Simulation summary

With PBE+D3(BJ), we obtain for As2C2Te [#164] a unit-cell parameter a of 3.162 Å, a cell length c of 9.201 Å, a theoretical density of 6.284 g/cm3, an avg. NN distance rNN of 2.088 Å and an average layer spacing d_avg of 9.201 Å.
With GGA-PBEsol, we obtain for a Hf_Zr center in N3Ti2Zr [#139] (on 1 of 5 sublattice sites) a unit-cell parameter a of 3.076 Å, a cell length c of 13.00 Å, a doped-site bond distance d_avg, averaged over the 6 nearest neighbours of 2.164 Å and a ΔV_atom/V_atom of -0.318 %.
With r²SCAN, we obtain for a freestanding sheet of HfS8Sn3 a unit-cell parameter a of 3.657 Å, a cell length b of 12.74 Å, an avg. NN distance rNN of 2.560 Å, an out-of-plane distance between the outermost atoms of 2.947 Å and an average distance between S and its 3 nearest neighbours of 2.569 Å.
Calculations on Ti substituting for Mn (next to 4 Ni and 8 Pd) in Mn2Pd3Ni3 [P-4m2] (1 in 8) with GGA-PBE yield a unit-cell parameter a of 3.749 Å, a cell length c of 7.582 Å, a doped-site bond distance d_avg, averaged over the 12 nearest neighbours of 2.692 Å and a ΔV_atom/V_atom of 0.055 %.
Calculations on a S_N center (next to 4 Si) in ordered Ge0.5Si2.5N4 [#166] (on 1 of 16 sublattice sites) with GGA-PBEsol yield a unit-cell parameter a of 5.615 Å, a cell length c of 13.86 Å, a doped-site bond distance d_avg, averaged over the 4 nearest neighbours of 2.194 Å and a ΔV_atom/V_atom of 5.131 %.
Calculations on Te substituting for I in Th2SbO2I [P4mm] (1 in 4) with GGA-PBEsol yield a unit-cell parameter a of 4.108 Å, a cell length c of 7.534 Å, a doped-site bond distance d_avg, averaged over the 13 nearest neighbours of 3.410 Å and a ΔV_atom/V_atom of -0.985 %.
With r²SCAN, we obtain for a N_O center (site 3 of 3) in ordered Ge0.75Si0.25O2 [#65] (on 1 of 16 sublattice sites) a unit-cell parameter a of 6.173 Å, a cell length b of 6.189 Å, a cell length c of 5.670 Å, a doped-site bond distance d_avg, averaged over the 3 nearest neighbours of 1.884 Å and a ΔV_atom/V_atom of 0.979 %.
Calculations on a Ge_As center (site 1 of 2) in ordered GaP0.5As0.5 [#160] (on 1 of 8 sublattice sites) with GGA-PBEsol yield a unit-cell parameter a of 3.914 Å, a cell length c of 38.67 Å, a doped-site bond distance d_avg, averaged over the 4 nearest neighbours of 2.411 Å and a ΔV_atom/V_atom of 0.067 %.
Calculations on a Sn_P center in ordered MoP0.5As1.5 [#8] (on 1 of 6 sublattice sites) with GGA-PBEsol yield a unit-cell parameter a of 8.982 Å, a cell length b of 3.259 Å, a cell length c of 7.647 Å, a doped-site bond distance d_avg, averaged over the 6 nearest neighbours of 2.698 Å and a ΔV_atom/V_atom of 1.807 %.
With GGA-PBE, we obtain for C4Si3Ta [#156] a unit-cell parameter a of 3.164 Å and a cell length c of 10.62 Å.
With GGA-PBE, we obtain for an Au_Co center in AgCo2 [#164] (with 12.5% gold) a unit-cell parameter a of 2.700 Å, a cell length c of 6.631 Å, a doped-site bond distance d_avg, averaged over the 12 nearest neighbours of 2.723 Å and a ΔV_atom/V_atom of 4.639 %.
Calculations on Se4TaW [#187] (with +0.5% equibiaxial strain applied parallel to (0001)) with rev-vdW-DF2 yield a unit-cell parameter a of 3.380 Å and a cell length c of 12.91 Å.
Calculations on CuS2 [Pa-3] with GGA-PBE yield a unit-cell parameter a of 5.822 Å. As measured, it has a = 5.79 Å (pyrite).
With r²SCAN, we obtain for a Te_As center in AlAsInSb [#156] (with 25% tellurium) a unit-cell parameter a of 4.397 Å, a cell length c of 7.162 Å, a doped-site bond distance d_avg, averaged over the 4 nearest neighbours of 2.900 Å and a ΔV_atom/V_atom of 4.302 %.
Calculations on ordered Ga0.75Al0.25N [#6] with GGA-PBE yield a unit-cell parameter a of 5.195 Å, a cell length b of 3.196 Å and a cell length c of 5.533 Å.
With GGA-PBEsol, we obtain for silver tantalate [#167] a unit-cell parameter a of 5.478 Å, a cell length c of 13.82 Å, a theoretical density of 9.344 g/cm3, an avg. NN distance rNN of 2.066 Å and an average distance between Ag and its 3 nearest neighbours of 2.362 Å. Measurements on AgTaO3 (perovskite type) find a density of 9.244 g/cm³ (X-ray cell volume).